Calculated properties

When a surface Al atom (bonded to 6 Ni and 4 Al, and to Mo of the adsorbate; 0.1 Å above the adsorbate-free surface's top heavy atom; one of 2 alike) beside reacted Mo(CO)6 (split into C5MoO5 (on Al and Ni) and CO (on Ni)) on clean NiAl(110) (coverage 1.08 per nm²) is calculated with r2SCAN+rVV10 (remark: other products may be lower), the smallest bond length d(Al–Ni) is 2.47 Å, the largest bond length d(Al–Ni) is 2.60 Å, the shortest Al–Al bond length is 2.87 Å, the maximum Al–Al bond length is 2.99 Å and the Al(surface)-Mo(adsorbate) bond distance is 3.05 Å.